Computed values

Formula  System  Functional  Remark  Result
the aqueous conversion of [Al(C2H4NO2)(OH)(H2O)3]⁺ (octahedral, singlet, ligand bound by 1 amine N and 1 carboxyl O) to [Al(C2H5NO2)(OH)2(H2O)3]⁺ (octahedral, singlet, ligand bound by 1 carboxyl O, protonated at amine N)  balanced by liquid water; ligand, in any protonation state: glycinate  ωB97M-V/SMD//B3LYP-D4 with no outer waters  not checked against measurements  standard Gibbs energy change at 25 °C 23.9 kJ/mol
isolated Sb atom on a suspended pristine 1T-ZrS2 monolayer  saddle-point geometry for through-sheet diffusion  r²SCAN+rVV10  -  deformation energy of the sheet 4.34 eV
amorphous 3:1:1 indium-gallium-zinc oxide  O atom (bonded to 3 In; 2.71 Å from the defect) at interstitial H (charge -1; as H on metal; nearest metals In at 1.8 Å, In at 2.2 Å, Ga at 2.6 Å, In at 2.8 Å and In at 3.4 Å)  DFT (r2SCAN)  not checked against measurements; a learned potential made the glass; usually not the lowest form at this charge; includes a lasting rearrangement of the glass; without the cell's charged background, about 0.2 eV higher per unit of positive charge; with the core hole its sign may differ  initial-state O 1s binding-energy shift (relative to its element's mean in the defect-free film) 0.00 eV; initial-state O 1s binding-energy shift (relative to the same atom without the defect) 0.27 eV
SiClF3* → SiClF2* + F* on Ni/Si-terminated NiSi(111)  -  RPBE//rev-vdW-DF2  the saddle is mainly another motion than the bond's breaking; the reactant is unbound in this method, so this means little  activation barrier from the adsorbed reactant 0.92 eV